First-principles data

BH3 adsorbed on bare W(110), coverage 0.88 per nm², intact; RPBE; shortest bond from adsorbate B to surface W 2.29 Å